Within SevenNet-0 (machine-learned potential), YZnGa$_{5}$ (space group P4/mmm) is found to have a shear modulus (VRH average) of 9.33 GPa, an E$_{VRH}$ of 26.47 GPa, an elastic stiffness constant C$_{11}$ of 67.56 GPa, an elastic stiffness constant C$_{12}$ of 49.57 GPa, an elastic stiffness constant C$_{13}$ of 46.75 GPa and an elastic stiffness constant C$_{33}$ of 66.55 GPa.
Within PET-OMat-S (machine-learned potential), MgCd$_{3}$Zn$_{3}$Se$_{7}$ (space group R3m) is found to have a shear modulus (VRH average) of 19.12 GPa, an E$_{VRH}$ of 50.61 GPa, an elastic stiffness constant C$_{11}$ of 76.10 GPa, an elastic stiffness constant C$_{12}$ of 33.78 GPa, an elastic stiffness constant C$_{13}$ of 30.43 GPa and an elastic stiffness constant C$_{33}$ of 88.91 GPa.